Computed values

formula  case  method  remark  result
Si vacancy with added 4 H near the interface of SiO2 on 4H-SiC(11-20)  2.3 Å deep in the 4H-SiC, measured from interface 1  r²SCAN  one site in one model; shallow levels aren't counted  stable charge across the gap of 4H-SiC 0.00 e
clean amorphous Al2O3  surface Al atom (bonded to 4 O; 2.4 Å below the adsorbate-free surface's top heavy atom) beside reacted ZrCl4 (split into Cl3Zr (on Al and O) and Cl (on Al)), coverage 0.90 × 10¹⁴ cm⁻²  r2SCAN on r2SCAN+rVV10 geometries  one small patch, and a learned potential made the glass; other products may be lower  Bader charge of Al (ground state) 2.48 e; Bader charge of Al (with the core hole, counting its charge) 2.94 e